formula; case; functional; remark; reaction energy per molecule (from the uncoated surface and the gas, negative if favourable) [eV]
bare (100)-oriented copper surface; ordered monolayer of the thiol C12H23F3S (R-SH → RS* + ½ H2, R = 12,12,12-trifluorododecyl), surface density 4.51 molecules per nm², 2 in each cell; optB88-vdW on rev-vdW-DF2 geometries; "not checked against measurements; without the metal adatoms that real thiolates bind"; -2.80